Computed values

Ba₅Au₂Ga (I4/mcm); GGA-PBEsol; DOS within ~0.4 eV of EF: 1.040 states/eV per atom
iron trigallide (P4₂/mnm), N replacing Ga (N_Ga) (3-fold site), 1-in-24 replacement; PBEsol+DMFT; maximum dynamically screened moment of a d shell in the paramagnetic state: 0.398 μ_B; largest instantaneous d-shell magnetic moment: 1.748 μ_B
RuPt₄Pd (P4/mmm); GGA-PBEsol; cell parameter a: 2.734 angstrom; c: 11.75 angstrom; theoretical density: 18.68 g cm⁻³; avg. NN distance rNN: 2.709 angstrom; average distance d_avg from Pt to the 12 nearest atoms: 2.753 angstrom
Fe₃Pt₄Ni₂ (C2/m); HSE (remark: doubtful: it includes the strain energy of another functional's geometry); E_f: -0.46 eV/atom
(110) CoPt₂ surface (I4₁/amd), 4.0 Å thick film; PBEsol+SOC; work function: 4.99 eV
(100) Rb₂NiBr₅ surface (I4mm), 11.1 Å thick film; r²SCAN; surface energy σ: 0.14 J/m²
ordered Mg₀.₅Cd₀.₂₅Zn₀.₂₅O (Pm), neutral O-site vacancy (V_O) (site 1 of 8), 64-atom cell, chemical potentials of the pure elements; LDA (remark: doubtful: it includes the strain energy of another functional's geometry); defect formation enthalpy ΔHf: 3.47 eV
(100) BaLa₂O₂ surface (I4/mmm), 8.3 Å thick film; AM05 (remark: doubtful: it includes the strain energy of another functional's geometry); surface energy σ: 0.72 J/m²